{"compound": "Ru(0001), with a quarter layer of O in hcp hollows (2×2)", "system": "C atom (bonded to 3 H and C; one of 6 alike) of intact adsorbed SiH2(NHtBu)2, coverage 0.57 per nm²", "method": "r2SCAN+rVV10", "remark": "at best metastable, as a reacted form is lower", "interatomic distance between bonded C and H atoms [angstrom]": 1.09, "internuclear distance of the carbon-carbon bond [angstrom]": 1.53, "height z (z = 0 at the top heavy atom of the adsorbate-free surface) [angstrom]": 2.7}
{"compound": "(111) surface of iridium with 25% of its fcc hollows occupied by oxygen in a 2×2 superstructure", "system": "C atom (bonded to 3 H and C) of intact adsorbed (1,5-cyclooctadiene)(ethylcyclopentadienyl)iridium, at a coverage of 0.98/nm²", "method": "r2SCAN+rVV10", "interatomic distance between bonded C and H atoms [angstrom]": 1.09, "internuclear distance of the carbon-carbon bond [angstrom]": 1.54, "height z (z = 0 at the top heavy atom of the adsorbate-free surface) [angstrom]": 3.1}
{"compound": "clean a-HfO2 slab", "system": "C atom (bonded to 2 H, O and C) of intact adsorbed EtOH, at a coverage of 0.84/nm²", "method": "r2SCAN+rVV10", "remark": "one small patch, and a learned potential made the glass; at best metastable, as a reacted form is lower", "interatomic distance between bonded C and H atoms [angstrom]": 1.09, "interatomic distance between bonded C and O atoms [angstrom]": 1.45, "internuclear distance of the carbon-carbon bond [angstrom]": 1.51, "height z (z = 0 at the top heavy atom of the adsorbate-free surface) [angstrom]": 1.0}
{"compound": "clean Cu(111) surface", "system": "C atom (bonded to 3 H and Al) of intact adsorbed AlMe, at a coverage of 1.14/nm²", "method": "r2SCAN+rVV10", "interatomic distance between bonded C and H atoms [angstrom]": 1.09, "interatomic distance between bonded C and Al atoms [angstrom]": 1.94, "height z (z = 0 at the top heavy atom of the adsorbate-free surface) [angstrom]": 3.8}
{"compound": "α-cristobalite SiO2(101) with 2.4 OSiMe3 and 2.4 OH per nm²", "system": "C atom (in a molecule with no bond to the surface; bonded to 3 H and C; one of 4 alike) of intact adsorbed Hf(NEtMe)4, coverage 0.61 per nm²", "method": "r2SCAN+rVV10", "remark": "one of several forms of this termination", "interatomic distance between bonded C and H atoms [angstrom]": 1.09, "internuclear distance of the carbon-carbon bond [angstrom]": 1.52, "height z (z = 0 at the top heavy atom of the adsorbate-free surface) [angstrom]": 0.8}